compound, case, theory, remark, result
O-vacancy defect near the interface of an amorphous HfO2 film on amorphous Al2O3, "z = 0.5 Å into a-Al2O3 (z = 0 at interface 2), bonding neighbors: 2 Al, 1 Hf", HISS, one site in one model; a metastable level in HSE06; the same calculation in HSE06 missed its lab check, "trap energy ET − EV for the +1/0 transition, with respect to the a-HfO2 valence band 3.45 eV"
H_i point defect near the interface of a-HfO2 on a-SiO2, "site in a-SiO2 at 2.5 Å from interface no. 2, bound to 1 O in the +1 state and to 1 Si in the -1 state", r²SCAN, one site in one model; includes a wider rearrangement of the stack; not converged with the cell's size; the same calculation in HSE06 missed its lab check, "trap energy ET − EV for the +1/-1 transition, with respect to the a-HfO2 valence band 2.79 eV"